r²SCAN gives a (110)-oriented orthorhombic AlCa<sub>2</sub>Cu<sub>2</sub> surface (No. 71) a work function φ of 2.56 eV.

revTPSS gives orthorhombic platinum silicide a ρ<sub>calc</sub> of 12.52 g/cc and a density of states at the Fermi level of 0.23 per eV per atom. Experiment gives PtSi (Pnma) a density of 12.4 g/cm³ (300 K).

PBEsol predicts that He in an interstitial position in sinoite (disilicon dinitride oxide) has an E<sub>bind</sub> (single He interstitial) of -0.31 eV, an effective volume of one added helium atom of 3.3 Å^3 and a net cell magnetic moment change ΔM for one added He atom of 0.00 μ_B.

r2SCAN+U predicts that triclinic nickel metavanadate has a formation energy per atom of -2.11 eV atom⁻¹.

r²SCAN predicts that orthorhombic Ni<sub>3</sub>Pt<sub>2</sub>Rh (No. 65) has a formation energy per atom of -0.08 eV atom⁻¹.

r2SCAN+rVV10 predicts that orthorhombic As<sub>6</sub>K<sub>3</sub>Ni<sub>5</sub>Zn (No. 44) has a cell volume per atom of 19.8 A^3/atom.

r2SCANh gives triclinic Ga<sub>16</sub>NiO<sub>40</sub>Sn<sub>6</sub>Ti (No. 1) a computed bandgap of 2.54 eV.

r²SCAN gives monoclinic In<sub>4</sub>O<sub>21</sub>P<sub>6</sub> (No. 5) a net magnetization of 0.00 μB/atom.

r2SCAN+rVV10 predicts that Ba5P3 (R-3m) has a bulk modulus B of 12 GPa.

r2SCAN+U gives a (01-12)-oriented rhombohedral Al<sub>3</sub>MoO<sub>6</sub> surface (No. 146) an E<sub>surf</sub> of 1.71 J/m².

r²SCAN predicts that triclinic Ca<sub>3</sub>CuNi<sub>4</sub>O<sub>15</sub>Sr<sub>3</sub> (No. 1) has a formation energy per atom of -2.00 eV atom⁻¹.

HSE06 gives LiAlSnSiN4 (I-4) a computed bandgap of 3.73 eV.

r²SCAN gives a (001)-oriented orthorhombic hafnium digermanide surface (No. 59) a work function φ of 5.16 eV.

r²SCAN gives hexagonal Ce<sub>3</sub>O (No. 182) a largest site-resolved magnetic moment of 0.90 μ_B, a volume magnetization μ<sub>0M</sub> of 0.00 T, a magnitude of the spin polarization at the Fermi level of 0.00 % and an E(lowest non-FM order) − E(FM) of -13 meV per magnetic atom.

r2SCAN+rVV10 predicts that rhombohedral Bi<sub>2</sub>Cs<sub>3</sub>Cu<sub>3</sub>O<sub>6</sub> (No. 166) has a formation energy per atom of -1.11 eV atom⁻¹.

SCAN gives tetragonal Nb<sub>3</sub>O<sub>10</sub>Ru<sub>2</sub> (No. 136) (remark: the magnetic order is undecided) a largest site-resolved magnetic moment of 0.31 μ_B, a volume magnetization μ<sub>0M</sub> of 0.07 T, a magnitude of the spin polarization at the Fermi level of 100 % and an E(lowest non-FM order) − E(FM) of 3 meV per magnetic atom.

HSE06 gives rhombohedral CoMgO<sub>6</sub>Ti<sub>2</sub> (No. 146) a cell volume per atom of 10.2 A^3/atom.

r²SCAN gives orthorhombic Ni<sub>2</sub>SnY<sub>2</sub> (No. 71) a bulk modulus B of 97 GPa.

the study of a defect in HSE06 (with r2SCAN's lattice and size correction) gives H in an interstitial position in monoclinic O<sub>6</sub>Si<sub>2</sub>Ti (No. 5) a H<sub>i</sub> donor depth below the CBM, calculated with the HSE06 hybrid functional of 2.16 eV, a defect acceptor ionization energy E<sub>A</sub> − E<sub>V</sub> calculated with HSE06 of 5.48 eV, a depth of the deepest CTL from the closest band edge (HSE06 hybrid functional) of 2.16 eV and a H⁺ interstitial formation energy at the valence band edge with respect to gas-phase H<sub>2</sub> (HSE06 hybrid functional) of -2.32 eV.

r²SCAN predicts that HfFe6Si4P2 (Immm) has a largest site-resolved magnetic moment of 1.97 μ_B, a volume magnetization μ<sub>0M</sub> of 0.00 T, a magnitude of the spin polarization at the Fermi level of 0.00 % and an E(lowest non-FM order) − E(FM) of -18.7 meV per magnetic atom.

r2SCAN+rVV10 gives cubic Cs<sub>2</sub>F<sub>6</sub>Te (No. 225) a net magnetization of 0.00 μB/atom.

SCAN predicts that rhombohedral C<sub>2</sub>Cd<sub>2</sub>Ti<sub>3</sub> (No. 166) has a net magnetization of 0.00 μB/atom.

r²SCAN gives triclinic CoCs<sub>2</sub>Mg<sub>2</sub>O<sub>12</sub>Sb<sub>3</sub> (No. 2) a ρ<sub>calc</sub> of 5.01 g/cc, an energy above the convex hull of competing phases of 16 meV atom⁻¹ and a cohesion energy of 4.46 eV atom⁻¹.

DD-r2SCANH with spin-orbit coupling gives rock-salt MgSe (Fm-3m) a computed bandgap of 3.27 eV. Measurements on MgSe (zinc blende, F-43m) find a band gap of 4.05 eV (300 K).